Computed values

| Formula | Theory | Remark | Result |
|---|---|---|---|
| GaAs$_{0.9375}$P$_{0.0625}$/Al$_{0.6875}$Ga$_{0.3125}$As heterojunction grown on AlAs(001) | HSE06 with spin–orbit coupling | - | electron barrier from the first layer into the second 0.250 eV; hole barrier from the first layer into the second 0.392 eV; calculated first layer's gap 1.318 eV; calculated second layer's gap 1.961 eV |
| Zn$_{0.8125}$Mg$_{0.1875}$Te/ZnTe heterojunction grown on ZnTe(110) | HSE06 with spin–orbit coupling | - | electron barrier from the first layer into the second -0.008 eV; hole barrier from the first layer into the second -0.090 eV; calculated first layer's gap 2.087 eV; calculated second layer's gap 1.989 eV |
| BaZr$_{0.75}$Ti$_{0.25}$O$_{3}$/PbSnO$_{3}$ heterojunction grown on PbSnO$_{3}$(001) | a dielectric-dependent hybrid with spin–orbit coupling | this method failed a lab check: barrier for electrons | electron barrier from the first layer into the second -0.658 eV |
| Ba0.5Ca0.5TiO3/SrHf0.25Ge0.75O3 on Ba0.5Ca0.5TiO3(001) | a dielectric-dependent hybrid with spin–orbit coupling | this method failed a lab check: barrier for electrons | electron barrier from the first layer into the second 0.917 eV |
| In$_{0.125}$Al$_{0.625}$Ga$_{0.25}$As/GaAs$_{0.9375}$Sb$_{0.0625}$ heterojunction grown on GaAs$_{0.9375}$Sb$_{0.0625}$(110) | HSE06 with spin–orbit coupling | - | electron barrier from the first layer into the second -0.368 eV; hole barrier from the first layer into the second -0.393 eV; calculated first layer's gap 1.868 eV; calculated second layer's gap 1.107 eV |
| Al$_{0.875}$Ga$_{0.125}$N/Al$_{0.3125}$Ga$_{0.6875}$N heterojunction grown on AlN(0001) | HSE06 with spin–orbit coupling | - | electron barrier from the first layer into the second -0.787 eV; calculated first layer's gap 5.327 eV; calculated second layer's gap 3.965 eV |
| Ge/In$_{0.25}$Ga$_{0.75}$As$_{0.625}$P$_{0.375}$ heterojunction grown on Ge(110) | HSE06 with spin–orbit coupling | this method failed a lab check: barrier for electrons | electron barrier from the first layer into the second 0.024 eV |
| MgS$_{0.375}$Se$_{0.625}$/Zn$_{0.3125}$Cd$_{0.6875}$Se heterojunction grown on InP(001) | HSE06 with spin–orbit coupling | - | electron barrier from the first layer into the second -1.120 eV; hole barrier from the first layer into the second -1.009 eV; calculated first layer's gap 3.686 eV; calculated second layer's gap 1.556 eV |